Calculated properties

Compound & Space group & Case & Method & Elastic strain energy [meV per atom] & Average in-plane stress (σ$_{xx}$ + σ$_{yy}$)/2 (tensile > 0) [GPa] \\
\hline
TiAl$_7$ & No. 225 & ε$_{biax}$ = +2% in the (001) plane & PET-OMat-S (machine-learned potential) & 5.595 & 2.491 \\